Simulation summary

Within DFT (r2SCAN), interfacial Ta in coherently matched Rh(111)/Ru(0001) (interfacial solute density of one atom per 0.75 nm², 1:1 surface cells in coincidence at 0°, ruthenium layer strained by -0.6% and -0.6%) (remark: not checked against measurements; an idealized interface, with no sites tried inside the Ru) is found to have an E_seg at the most favorable segregation site, relative to a substitutional site in bulk Rh (negative if bound) of 0.18 eV.